Within DFT (r2SCAN), Mn3Ni2Si (space group Fd-3m, no. 227) is found to have a Mn 3d orbital occupancy per atom of 5.6, an occupied Mn 3d band center relative to the Fermi level of -3.20 eV, a Ni 3d orbital occupancy per atom of 8.9, an occupied Ni 3d band center relative to the Fermi level of -2.54 eV, a Si 3p orbital occupancy per atom of 3.4 and an occupied Si 3p band center relative to the Fermi level of -4.58 eV.

LaCu2Sb2O4S2 (space group I4/mmm) was studied in r2SCAN+rVV10, where its average QTAIM atomic volume of La equals 17.2 Å³, its average QTAIM atomic volume of Cu equals 11.9 Å³, its average QTAIM atomic volume of Sb equals 17.9 Å³, its average QTAIM atomic volume of O equals 13.0 Å³ and its average QTAIM atomic volume of S equals 22.3 Å³.

Cu2Rh3Y (space group P6/mmm, no. 191) was studied in DFT (r2SCAN), where its PDOS(EF) of yttrium 4d orbitals per eV per atom of Y equals 0.20, its PDOS(EF) of rhodium 4d orbitals per eV per atom of Rh equals 1.27 and its PDOS(EF) of copper 3d orbitals per eV per atom of Cu equals 0.32.

quaternary Heusler CoMnNiSn (space group F-43m, no. 216) was studied in DFT (r2SCAN), where its small-sphere absorption in water over the 400–700 nm range equals 14 μm²/μm³ and its small-sphere absorption in water over the 700–1350 nm range equals 9.8 μm²/μm³.